Computed values

[DFT-r2SCAN] hexagonal tungsten monocarbide (P6̄m2, no. 187), WC-type phase, uniaxially strained normal to (101̄0), no Poisson relaxation: volume change at 1.2% tensile strain = 1.2 %, volume change at 3% tensile strain = 3.0 %, volume change at 6% tensile strain = 6.0 %, volume change at 9% tensile strain = 9.0 %, volume change at 12% tensile strain = 12.0 %, volume change at 15% tensile strain = 15.0 %
[DFT-r2SCAN] Si (P63/mmc), hexagonal-diamond structure, in shear on (0001) along [2-1-10], other stresses relaxed: relative volume change at 1.4% shear strain = 0.0 %, relative volume change at 3.5% shear strain = 0.0 %, relative volume change at 7% shear strain = -0.1 %, relative volume change at 10.5% shear strain = -0.3 %, relative volume change at 14% shear strain = -0.6 %, relative volume change at 17.5% shear strain = -0.9 %
[DFT-r2SCAN] cubic aluminium nitride (F4̄3m, no. 216), [111] tensile deformation with full transverse and shear relaxation: volume change at 1% tensile strain = 0.7 %, volume change at 2.5% tensile strain = 1.9 %, volume change at 5% tensile strain = 3.8 %, volume change at 7.5% tensile strain = 5.9 %, volume change at 10% tensile strain = 8.1 %, volume change at 12.5% tensile strain = 10.5 %
[DFT-r2SCAN] elemental ruthenium (P6₃/mmc, no. 194), ordered alloy formed by replacing 1 out of every 16 Ru atoms with Ti, Ru₁₅Ti (P6̄m2), uncharged cell, stretched in the [0001] direction with all other strains free to relax (remark: run without spin, though a magnetic state lies lower at the highest stress): volume change at 1% tensile strain = 0.5 %, volume change at 2.5% tensile strain = 1.4 %, volume change at 5% tensile strain = 2.8 %, volume change at 7.5% tensile strain = 4.4 %, volume change at 10% tensile strain = 5.9 %, volume change at 12.5% tensile strain = 7.3 %
[DFT-r2SCAN] RuSi (Pm-3m), under a constant hydrostatic tension of 2 GPa, in tension along [111], other stresses relaxed, stress and strain counted from the hydrostatic state (remark: past the first instability in r2SCAN): volume change at 7.5% tensile strain = 2.7 %, volume change at 10% tensile strain = 3.8 %, volume change at 12.5% tensile strain = 4.9 %, volume change at 15% tensile strain = 6.0 %, volume change at 17.5% tensile strain = 7.0 %, volume change at 20% tensile strain = 8.0 %